Relaxed structures from a DFT study of an O vacancy near the interface of HfO2 on GaN(0001)

They can include metastable forms and reference structures, such as a clean host or a free molecule. Learned potentials proposed many of the starting structures, and made any amorphous part.

A periodic cell (Ga75H4Hf36N75O72, charge -1, net moment 1 μB), relaxed in r2SCAN:
262
Lattice="11.4785 0 0 -0.4415 11.47 0 0.3635 -0.1144 23.3649" pbc="T T T"
N 6.72 0.4 0.09
N 8.967 2.583 0.073
N 5.801 3.325 0.09
N 10.973 4.714 0.147
N 4.922 6.354 0.122
N 1.844 7.035 0.097
N 10.244 7.87 0.095
N 0.995 10.244 0.105
N 0.559 1.565 0.179
N 2.618 3.909 0.177
N 7.003 8.62 0.214
N 4.174 9.326 0.217
N 8.019 5.619 0.27
N 9.328 10.908 0.332
N 3.678 0.938 0.384
Ga 4.398 4.535 0.716
Ga 1.299 5.255 0.691
Ga 0.571 8.409 0.681
Ga 8.81 9.066 0.731
Ga 8.484 0.831 0.774
Ga 10.745 2.902 0.812
Ga 7.56 3.764 0.772
Ga 9.845 6.098 0.824
Ga 5.845 10.062 0.841
Ga 2.801 10.563 0.763
Ga 5.397 1.594 0.891
Ga 2.251 2.163 0.896
Ga 6.636 6.846 0.945
Ga 3.551 7.571 0.856
Ga -0.34 11.365 0.989
N 4.46 4.552 2.726
N 1.365 5.3 2.724
N 0.516 8.375 2.699
N 8.885 9.12 2.732
N 8.473 0.747 2.752
N 5.383 1.518 2.824
N 2.268 2.225 2.843
N 10.684 2.985 2.788
N 7.585 3.797 2.754
N 9.782 6.089 2.78
N 3.584 7.597 2.802
N 5.83 9.957 2.804
N 2.731 10.642 2.764
N 6.674 6.838 2.854
N -0.373 11.394 2.889
Ga 6.719 0.252 3.432
Ga 3.61 0.954 3.411
Ga 8.91 2.519 3.406
Ga 5.805 3.317 3.396
Ga 2.696 4.042 3.373
Ga 11.104 4.789 3.388
Ga 8.028 5.57 3.427
Ga 4.892 6.314 3.42
Ga 1.801 7.077 3.374
Ga 10.232 7.88 3.379
Ga 7.134 8.647 3.413
Ga 4.06 9.391 3.395
Ga 0.985 10.116 3.423
Ga 9.31 10.897 3.412
Ga 0.506 1.729 3.464
N 6.708 0.222 5.378
N 3.605 0.971 5.367
N 0.497 1.744 5.409
N 8.903 2.511 5.376
N 5.81 3.294 5.356
N 2.707 4.048 5.353
N 11.095 4.803 5.367
N 8.017 5.577 5.384
N 4.913 6.339 5.375
N 1.815 7.095 5.355
N 10.219 7.871 5.357
N 7.135 8.632 5.375
N 4.05 9.386 5.362
N 0.955 10.141 5.383
N 9.326 10.91 5.372
Ga 8.467 0.724 6.017
Ga 5.375 1.496 5.97
Ga 2.278 2.256 5.977
Ga 10.663 3.031 6.03
Ga 7.578 3.79 5.997
Ga 4.474 4.557 5.984
Ga 1.38 5.316 5.999
Ga 9.786 6.089 6.007
Ga 6.68 6.854 6.008
Ga 3.581 7.61 5.994
Ga 0.498 8.362 6.015
Ga 8.895 9.134 6.025
Ga 5.809 9.903 6.002
Ga 2.724 10.655 5.996
Ga 11.096 11.419 5.999
N 5.384 1.482 7.914
N 2.278 2.258 7.928
N 4.485 4.559 7.934
N 2.715 10.662 7.947
N 11.534 -0.031 7.956
N 8.467 0.711 7.973
N 10.669 3.037 8.009
N 7.584 3.787 7.952
N 1.379 5.321 7.975
N 9.776 6.09 7.978
N 6.674 6.862 7.973
N 3.576 7.613 7.962
N 0.485 8.368 7.979
N 8.892 9.143 7.988
N 5.802 9.899 7.955
Ga 3.616 0.988 8.536
Ga 5.804 3.264 8.535
Ga 2.725 4.037 8.549
Ga 6.69 0.204 8.588
Ga 0.53 1.738 8.596
Ga 8.891 2.493 8.587
Ga 11.094 4.836 8.643
Ga 8.001 5.583 8.588
Ga 4.902 6.343 8.597
Ga 1.817 7.108 8.611
Ga 7.124 8.65 8.639
Ga 4.042 9.395 8.598
Ga 0.938 10.168 8.568
Ga 9.352 10.916 8.648
Ga 10.194 7.868 8.652
N 6.696 0.194 10.535
N 3.637 0.997 10.46
N 5.808 3.248 10.462
N 2.757 4.028 10.489
N 7.974 5.578 10.54
N 0.929 10.187 10.505
N 0.558 1.754 10.572
N 8.887 2.474 10.559
N 4.873 6.347 10.566
N 1.793 7.109 10.597
N 10.18 7.87 10.615
N 7.112 8.671 10.594
N 4.026 9.407 10.554
N 9.372 10.925 10.615
N 11.1 4.85 10.659
Ga 2.363 2.256 11.13
Ga 10.668 3.02 11.078
Ga 7.542 3.774 11.06
Ga 4.519 4.52 11.131
Ga 0.462 8.44 11.133
Ga 2.701 10.708 11.088
Ga 8.436 0.663 11.181
Ga 5.39 1.484 11.158
Ga 1.465 5.272 11.152
Ga 6.662 6.886 11.151
Ga 3.56 7.648 11.203
Ga 11.574 -0.03 11.266
Ga 9.694 6.11 11.314
Ga 5.765 9.933 11.277
Ga 8.872 9.15 11.357
O 10.588 2.8 12.929
O 7.505 3.669 12.926
H 8.849 9.239 12.907
O 2.489 11.022 12.867
O 5.361 1.279 12.958
O 2.496 2.373 13.017
O 4.799 4.224 12.953
O 2.067 5.274 12.958
O 6.402 6.902 12.989
O 0.615 8.628 13.006
O 0.319 0.08 13.135
O 8.297 0.613 13.102
O 9.23 6.228 13.085
O 3.381 7.876 13.084
O 5.626 9.927 13.133
Hf 8.811 2.473 13.921
Hf 1.525 7.05 13.909
Hf 0.689 1.94 13.992
Hf 6.449 5.104 14.096
Hf 3.911 0.831 14.161
Hf 5.133 8.046 14.191
Hf 3.356 4.359 14.364
Hf 1.22 10.202 14.353
O 4.699 6.044 14.613
Hf 6.874 11.098 14.644
O 11.426 5.995 14.689
Hf 9.412 6.197 15.03
O 6.813 9.019 14.982
O 8.938 4.108 15.066
O 1.866 0.814 15.163
O 1.465 3.439 15.171
O 3.077 10.459 15.169
O 10.457 1.847 15.373
O 3.966 2.541 15.434
O 2.408 5.927 15.449
O 5.559 0.404 15.536
O 7.753 1.71 15.529
O 1.445 8.293 15.489
O 7.415 6.323 15.57
O 6.004 4.108 15.774
O 11.323 10.172 15.823
O 8.548 10.746 15.868
O 4.285 8.392 16.109
O 9.681 7.957 16.23
Hf 0.682 4.955 16.338
Hf 10.713 0.202 16.694
Hf 5.992 2.234 16.714
Hf 7.832 8.882 16.666
Hf 9.344 3.138 16.933
O 9.96 5.267 16.863
Hf 4.195 10.405 16.861
Hf 2.533 2.198 17.034
Hf 2.979 7.152 17.019
O 6.233 10.198 17.129
Hf -0.016 8.608 17.206
O 4.6 5.881 17.317
O 2.393 4.313 17.359
Hf 6.62 5.477 17.433
O 0.688 6.607 17.53
O 0.844 1.211 17.564
O 7.51 3.466 17.592
O 11.365 3.596 17.597
O 3.559 0.514 17.689
O 6.892 7.529 17.892
O 2.025 8.91 17.892
O 9.801 1.438 18.061
O 4.449 2.859 18.064
O 10.637 10.231 18.224
O 6.1 0.934 18.341
O 8.185 9.63 18.669
Hf 3.729 4.725 18.843
O 8.377 5.802 18.841
O 4.417 9.803 18.837
Hf 10.357 5.638 18.857
O 3.066 6.751 19.093
O 10.31 7.669 19.115
Hf 11.59 2.316 19.206
O 5.83 4.897 19.246
Hf 6.349 10.604 19.181
O 2.28 2.58 19.288
Hf 4.263 1.246 19.625
O 10.042 3.71 19.623
Hf 7.916 7.634 19.689
Hf 2.852 8.938 19.741
Hf 9.627 10.553 19.965
O 8.323 0.208 20.443
O 11.357 0.677 20.393
O 6.422 8.936 20.439
O 2.32 10.726 20.362
O 5.67 0.098 20.74
O 5.534 2.551 20.673
O 1.246 7.816 20.771
O 3.987 4.729 21.032
O 9.006 8.818 21.01
Hf 6.155 4.471 21.134
O 10.123 5.892 21.078
O 0.313 3.075 21.227
O 6.927 6.489 21.172
O 3.977 7.912 21.165
O 11.168 9.91 21.216
O 7.928 3.432 21.278
Hf 2.571 6.4 21.294
Hf 10.783 7.88 21.308
O 2.97 1.497 21.387
Hf 2.265 3.457 21.446
Hf 7.046 1.374 21.51
Hf 1.446 -0.003 21.64
Hf 9.986 3.93 21.665
Hf 5.77 8.015 22.056
H 8.268 5.747 22.646
H 3.993 0.937 22.73
H 9.802 10.788 22.686

A periodic cell (Ga75H4Hf36N75O72, charge -1, net moment 1 μB), relaxed in r2SCAN:
262
Lattice="11.4785 0 0 -0.4415 11.47 0 0.3635 -0.1144 23.3649" pbc="T T T"
N 6.707 0.398 0.093
N 8.945 2.565 0.05
N 5.808 3.32 0.073
N 2.67 3.832 0.148
N 10.852 4.686 0.128
Ga 1.241 5.249 0.115
N 4.897 6.344 0.097
N 1.85 7.133 0.065
N 10.233 7.866 0.104
N 0.979 10.256 0.111
N 0.543 1.569 0.178
N 6.99 8.618 0.216
N 4.176 9.325 0.225
N 7.99 5.625 0.281
N 9.315 10.902 0.339
N 3.674 0.917 0.399
Ga 4.385 4.52 0.733
Ga 0.56 8.421 0.708
Ga 8.798 9.061 0.744
Ga 8.47 0.825 0.781
Ga 10.724 2.895 0.828
Ga 7.56 3.762 0.777
Ga 2.793 10.55 0.775
Ga 5.384 1.593 0.897
Ga 2.244 2.147 0.915
Ga 9.819 6.098 0.85
Ga 6.611 6.841 0.948
Ga 3.536 7.572 0.872
Ga 5.836 10.064 0.854
Ga -0.356 11.372 1.001
N 4.458 4.548 2.728
N 1.363 5.301 2.73
N 0.506 8.379 2.71
N 8.875 9.118 2.74
N 8.465 0.746 2.757
N 5.377 1.518 2.828
N 10.673 2.982 2.792
N 7.579 3.794 2.756
N 9.771 6.09 2.793
N 3.58 7.595 2.809
N 5.824 9.956 2.812
N 2.724 10.637 2.773
N 2.26 2.219 2.853
N 6.661 6.836 2.856
N -0.381 11.394 2.897
Ga 6.712 0.252 3.439
Ga 3.602 0.953 3.418
Ga 8.905 2.52 3.414
Ga 5.797 3.316 3.403
Ga 2.664 4.062 3.351
Ga 11.132 4.797 3.364
Ga 8.021 5.568 3.431
Ga 4.88 6.309 3.427
Ga 1.786 7.044 3.357
Ga 10.227 7.878 3.388
Ga 7.124 8.643 3.42
Ga 4.051 9.385 3.404
Ga 0.978 10.113 3.433
Ga 9.302 10.896 3.419
Ga 0.499 1.731 3.472
N 6.703 0.22 5.385
N 3.602 0.967 5.374
N 0.492 1.743 5.417
N 8.897 2.509 5.383
N 5.808 3.292 5.362
N 2.708 4.043 5.356
N 11.086 4.8 5.371
N 8.009 5.576 5.388
N 4.908 6.336 5.382
N 1.812 7.101 5.361
N 10.213 7.871 5.365
N 7.13 8.629 5.381
N 4.046 9.385 5.37
N 0.949 10.142 5.393
N 9.321 10.909 5.378
Ga 8.463 0.723 6.022
Ga 5.371 1.495 5.974
Ga 2.276 2.258 5.976
Ga 10.659 3.034 6.031
Ga 7.574 3.789 6.001
Ga 4.466 4.552 5.986
Ga 1.377 5.314 5.982
Ga 9.784 6.084 6.006
Ga 6.674 6.851 6.012
Ga 3.572 7.607 5.996
Ga 0.497 8.359 6.018
Ga 8.89 9.131 6.029
Ga 5.805 9.901 6.006
Ga 2.72 10.654 6.001
Ga 11.091 11.419 6.004
N 5.383 1.481 7.92
N 2.276 2.255 7.933
N 4.485 4.558 7.94
N 11.531 -0.032 7.963
N 8.466 0.71 7.98
N 10.667 3.034 8.015
N 7.583 3.786 7.958
N 1.377 5.32 7.974
N 9.772 6.09 7.982
N 6.673 6.86 7.98
N 3.575 7.612 7.97
N 0.482 8.368 7.987
N 8.889 9.142 7.993
N 5.8 9.897 7.961
N 2.713 10.66 7.954
Ga 3.614 0.987 8.537
Ga 5.803 3.263 8.537
Ga 2.722 4.037 8.545
Ga 6.688 0.203 8.591
Ga 0.529 1.737 8.597
Ga 8.89 2.492 8.59
Ga 11.094 4.836 8.638
Ga 8.001 5.582 8.591
Ga 4.9 6.341 8.598
Ga 1.815 7.104 8.609
Ga 7.123 8.649 8.642
Ga 4.04 9.393 8.6
Ga 0.936 10.167 8.571
Ga 10.193 7.867 8.653
Ga 9.35 10.914 8.651
N 6.697 0.192 10.54
N 3.639 0.996 10.464
N 5.81 3.246 10.466
N 2.757 4.027 10.489
N 7.975 5.577 10.546
N 0.93 10.186 10.511
N 0.559 1.752 10.577
N 8.888 2.473 10.566
N 4.874 6.346 10.572
N 1.793 7.109 10.603
N 10.18 7.869 10.62
N 7.112 8.67 10.599
N 4.027 9.406 10.56
N 9.373 10.923 10.62
N 11.1 4.848 10.661
Ga 2.365 2.255 11.128
Ga 10.67 3.019 11.077
Ga 7.543 3.773 11.063
Ga 4.52 4.518 11.127
Ga 1.464 5.271 11.146
Ga 0.462 8.439 11.133
Ga 2.702 10.707 11.089
Ga 8.438 0.661 11.181
Ga 5.391 1.483 11.158
Ga 6.662 6.885 11.151
Ga 3.561 7.647 11.203
Ga 11.575 -0.032 11.268
Ga 9.697 6.108 11.312
Ga 5.767 9.932 11.278
Ga 8.873 9.148 11.361
O 10.594 2.798 12.932
O 7.511 3.67 12.934
H 8.849 9.235 12.911
O 2.494 11.022 12.872
O 5.367 1.277 12.962
O 2.504 2.371 13.021
O 4.801 4.221 12.952
O 2.066 5.271 12.958
O 6.412 6.904 12.994
O 0.619 8.629 13.012
O 0.326 0.077 13.141
O 8.306 0.608 13.105
O 9.245 6.223 13.09
O 3.387 7.875 13.09
O 5.636 9.922 13.139
Hf 8.819 2.471 13.919
Hf 1.532 7.049 13.904
Hf 0.694 1.939 13.99
Hf 6.443 5.103 14.092
Hf 3.915 0.836 14.159
Hf 5.145 8.05 14.188
Hf 3.351 4.357 14.354
Hf 1.227 10.2 14.354
O 4.702 6.042 14.614
Hf 6.889 11.099 14.646
O 11.437 5.993 14.701
Hf 9.425 6.18 15.029
O 6.823 9.018 14.996
O 8.976 4.093 15.073
O 1.858 0.814 15.177
O 1.477 3.439 15.175
O 3.081 10.466 15.174
O 10.473 1.835 15.38
O 3.966 2.544 15.431
O 5.568 0.409 15.537
O 7.765 1.701 15.527
O 2.415 5.93 15.45
O 1.462 8.283 15.493
O 7.432 6.303 15.567
O 6.024 4.101 15.776
O 11.327 10.151 15.824
O 8.567 10.749 15.874
O 4.299 8.402 16.113
O 9.687 7.943 16.238
Hf 0.695 4.955 16.349
Hf 10.751 0.198 16.698
Hf 6.017 2.236 16.708
Hf 7.853 8.902 16.674
Hf 9.381 3.123 16.94
O 9.98 5.24 16.881
Hf 4.207 10.417 16.856
Hf 2.531 2.213 17.031
Hf 2.985 7.167 17.003
O 6.243 10.213 17.14
Hf -0.021 8.602 17.214
O 4.653 5.9 17.302
O 2.423 4.34 17.357
Hf 6.674 5.479 17.426
O 0.882 1.171 17.602
O 7.541 3.46 17.588
O 11.428 3.536 17.557
O 0.671 6.603 17.557
O 3.57 0.533 17.686
O 6.912 7.539 17.886
O 2.034 8.913 17.871
O 4.465 2.866 18.044
O 9.824 1.419 18.071
O 10.642 10.224 18.232
O 6.104 0.95 18.361
O 8.185 9.646 18.683
Hf 3.824 4.742 18.779
O 8.368 5.809 18.842
O 4.414 9.835 18.838
Hf 10.328 5.671 18.864
O 3.062 6.731 19.07
O 10.271 7.691 19.119
Hf 11.599 2.3 19.213
O 5.869 4.881 19.247
Hf 6.359 10.618 19.193
O 2.299 2.633 19.3
Hf 4.277 1.226 19.62
O 10.074 3.72 19.585
Hf 7.904 7.654 19.7
Hf 2.838 8.983 19.724
Hf 9.628 10.558 19.975
O 2.281 10.745 20.328
O 11.334 0.689 20.429
O 6.414 8.945 20.443
O 8.315 0.217 20.459
O 5.489 2.569 20.697
O 1.224 7.8 20.701
O 5.665 0.109 20.751
O 3.918 4.768 20.933
O 9 8.823 21.029
O 10.141 5.888 21.063
O 0.358 3.117 21.193
Hf 6.172 4.472 21.162
O 6.911 6.495 21.164
O 3.966 7.988 21.158
O 11.172 9.902 21.206
O 7.921 3.453 21.251
Hf 2.58 6.467 21.29
Hf 10.775 7.885 21.331
O 2.955 1.447 21.405
Hf 2.347 3.426 21.434
Hf 7.035 1.387 21.536
Hf 1.433 -0.002 21.671
Hf 10.01 3.918 21.667
Hf 5.758 8.028 22.074
H 3.986 0.916 22.747
H 8.265 5.747 22.654
H 9.785 10.786 22.692

A periodic cell (Ga75H4Hf36N75O72, charge +2), relaxed in r2SCAN:
262
Lattice="11.4785 0 0 -0.4415 11.47 0 0.3635 -0.1144 23.3649" pbc="T T T"
N 10.969 4.704 0.048
N 1.776 7.023 0.008
N 0.64 1.67 0.149
N 2.653 3.886 0.07
N 0.998 10.194 0.08
N 6.811 0.331 0.186
N 4.967 6.323 0.151
N 10.189 7.826 0.219
N 4.188 9.315 0.166
N 3.695 0.928 0.315
N 8.005 5.574 0.338
N 7.02 8.577 0.309
N 9.377 10.889 0.326
Ga 4.426 4.51 0.702
Ga 1.309 5.214 0.674
Ga 0.527 8.378 0.725
Ga 5.423 1.557 0.842
Ga 10.765 2.9 0.781
Ga 7.57 3.737 0.804
Ga 3.524 7.537 0.791
Ga 8.808 9.079 0.845
Ga 2.819 10.55 0.76
Ga 8.557 0.764 0.916
Ga 2.3 2.164 0.946
Ga 9.832 6.022 0.887
Ga 5.848 10.018 0.903
Ga -0.281 11.434 0.878
Ga 6.658 6.797 1.032
N 10.686 2.988 2.744
N 4.481 4.535 2.691
N 1.384 5.287 2.671
N 3.586 7.584 2.744
N 0.524 8.369 2.698
N 2.745 10.64 2.731
N 8.507 0.74 2.82
N 5.401 1.51 2.777
N 2.305 2.229 2.847
N 7.599 3.772 2.751
N 9.799 6.061 2.808
N 8.898 9.127 2.789
N 5.833 9.943 2.832
N -0.345 11.409 2.805
N 6.692 6.825 2.912
Ga 6.723 0.247 3.448
Ga 3.641 0.945 3.414
Ga 0.522 1.727 3.441
Ga 8.934 2.525 3.443
Ga 5.814 3.298 3.401
Ga 2.723 4.046 3.382
Ga 11.131 4.776 3.402
Ga 4.891 6.307 3.418
Ga 1.816 7.072 3.367
Ga 10.244 7.865 3.403
Ga 4.055 9.373 3.398
Ga 0.99 10.13 3.401
Ga 9.371 10.898 3.444
Ga 8.041 5.548 3.464
Ga 7.142 8.643 3.461
N 5.825 3.299 5.347
N 2.727 4.061 5.34
N 1.828 7.1 5.33
N 6.722 0.233 5.379
N 3.627 0.978 5.353
N 0.517 1.756 5.379
N 8.924 2.525 5.386
N 11.12 4.806 5.358
N 8.033 5.575 5.398
N 4.919 6.341 5.363
N 10.235 7.872 5.357
N 7.148 8.64 5.397
N 4.055 9.389 5.351
N 0.969 10.155 5.354
N 9.358 10.921 5.38
Ga 8.487 0.731 6.019
Ga 5.39 1.506 5.979
Ga 2.298 2.265 5.97
Ga 10.688 3.038 6.034
Ga 7.589 3.794 6.015
Ga 4.492 4.563 5.994
Ga 1.4 5.327 5.999
Ga 9.805 6.093 6.014
Ga 6.689 6.856 6.011
Ga 3.592 7.614 5.991
Ga 0.515 8.377 6.004
Ga 8.916 9.142 6.03
Ga 5.817 9.913 6.004
Ga 2.736 10.667 5.991
Ga 11.124 11.436 6.002
N 11.559 -0.004 7.948
N 5.399 1.506 7.913
N 2.3 2.281 7.918
N 4.504 4.574 7.94
N 3.59 7.63 7.949
N 5.814 9.921 7.949
N 2.73 10.693 7.937
N 8.487 0.734 7.967
N 10.689 3.059 7.998
N 7.597 3.807 7.959
N 1.395 5.344 7.962
N 9.791 6.111 7.973
N 6.687 6.875 7.968
N 0.501 8.396 7.962
N 8.912 9.162 7.979
Ga 3.638 1.016 8.544
Ga 2.736 4.062 8.546
Ga 6.707 0.231 8.575
Ga 0.551 1.766 8.585
Ga 8.911 2.519 8.58
Ga 5.823 3.279 8.551
Ga 11.111 4.86 8.63
Ga 8.018 5.605 8.587
Ga 4.916 6.364 8.591
Ga 1.828 7.133 8.594
Ga 10.214 7.892 8.645
Ga 7.143 8.667 8.615
Ga 4.049 9.418 8.574
Ga 0.958 10.193 8.562
Ga 9.374 10.935 8.628
N 6.72 0.231 10.518
N 3.67 1.045 10.48
N 8.909 2.52 10.549
N 5.834 3.266 10.485
N 2.757 4.074 10.489
N 7.993 5.615 10.543
N 4.028 9.439 10.526
N 0.949 10.224 10.5
N 0.577 1.798 10.555
N 11.11 4.888 10.636
N 4.885 6.378 10.566
N 1.797 7.149 10.572
N 10.197 7.906 10.611
N 7.133 8.693 10.565
N 9.396 10.952 10.588
Ga 8.473 0.703 11.131
Ga 2.374 2.299 11.123
Ga 10.688 3.063 11.06
Ga 7.569 3.815 11.065
Ga 4.528 4.544 11.099
Ga 1.459 5.325 11.133
Ga 6.677 6.92 11.132
Ga 0.476 8.478 11.121
Ga 2.72 10.748 11.074
Ga 11.589 0.018 11.226
Ga 5.427 1.501 11.197
Ga 3.557 7.682 11.165
Ga 5.783 9.955 11.185
Ga 9.719 6.145 11.293
Ga 8.886 9.187 11.339
O 10.612 2.895 12.921
O 4.761 4.2 12.926
H 8.832 9.273 12.892
O 2.49 11.113 12.851
O 8.377 0.683 13.035
O 5.474 1.215 13.029
O 2.492 2.458 13.024
O 7.541 3.768 12.954
O 1.965 5.365 12.973
O 6.433 6.944 12.989
O 3.342 7.938 13.05
O 0.621 8.69 13.009
O 5.627 9.953 13.037
O 0.338 0.188 13.094
O 9.317 6.229 13.093
Hf 8.827 2.532 13.906
Hf 0.672 2.028 13.975
Hf 6.351 5.145 14.048
Hf 1.535 7.142 13.956
Hf 5.109 8.114 14.097
Hf 3.903 0.889 14.176
Hf 3.283 4.401 14.299
Hf 1.175 10.309 14.281
Hf 6.742 11.226 14.442
O 4.623 6.059 14.544
O 11.416 6.212 14.88
Hf 9.388 6.145 15.007
O 6.658 9.201 15.022
O 1.829 0.898 15.173
O 1.461 3.543 15.201
O 9.141 4.099 15.155
O 3.029 10.528 15.152
O 7.63 1.765 15.35
O 10.433 1.827 15.369
O 3.917 2.608 15.409
O 2.383 5.995 15.482
O 5.537 0.394 15.553
O 7.402 6.252 15.553
O 1.417 8.452 15.553
O 11.09 10.206 15.566
O 5.992 4.146 15.751
O 4.309 8.349 15.945
O 8.326 10.874 15.984
O 9.463 7.974 16.195
Hf 0.709 5.048 16.468
Hf 10.631 0.198 16.634
Hf 5.988 2.281 16.567
Hf 7.641 9.044 16.691
Hf 11.237 8.571 16.857
Hf 4.007 10.412 16.895
Hf 2.356 2.279 16.976
Hf 9.467 3.209 17.03
Hf 3.14 7.133 17.026
O 10.111 5.244 17.051
O 0.161 3.342 17.448
Hf 6.649 5.446 17.397
O 4.643 5.858 17.398
O 7.57 3.513 17.53
O 2.373 4.542 17.536
O 5.925 10.063 17.471
O 3.56 0.68 17.559
O 0.862 0.974 17.574
O 0.595 6.814 17.64
O 6.775 7.538 17.831
O 2.931 9.015 17.933
O 4.46 2.97 17.965
O 9.82 1.434 18.105
O 10.584 10.079 18.057
O 6.262 1.159 18.286
O 8.037 9.714 18.719
O 8.3 5.826 18.807
Hf 3.768 4.638 18.976
Hf 10.318 5.868 19.003
Hf 11.604 2.103 19.171
O 2.263 2.532 19.234
O 3.136 6.836 19.174
O 9.824 7.825 19.225
O 4.293 10.761 19.348
Hf 6.398 10.945 19.271
Hf 4.377 1.402 19.419
O 5.815 4.928 19.362
O 10.232 3.794 19.508
Hf 7.735 7.629 19.597
Hf 3.878 8.812 19.742
Hf 9.688 10.268 19.891
O 11.548 0.324 20.288
O 5.98 8.976 20.323
O 0.372 6.743 20.517
O 8.569 0.117 20.573
O 4.481 3.224 20.695
O 6.011 0.92 20.802
O 2.538 4.834 20.761
O 2.257 9.239 20.764
O 2.937 0.892 21.059
O 0.393 2.953 21.145
O 7.936 3.372 21.138
O 8.655 8.771 21.15
O 11.123 9.482 21.149
Hf 6.261 4.444 21.203
O 9.648 5.752 21.171
O 6.898 6.451 21.192
Hf 2.226 6.718 21.163
O 4.111 7.484 21.334
Hf 1.197 10.773 21.401
Hf 2.39 2.904 21.491
Hf 10.324 7.682 21.517
Hf 10.082 3.862 21.6
Hf 7.599 1.362 21.784
Hf 5.871 7.953 22.166
H 4.05 0.841 22.657
H 8.325 5.668 22.704
H 9.715 10.803 22.675
N 9.296 2.39 23.335
N 6.206 3.184 23.355
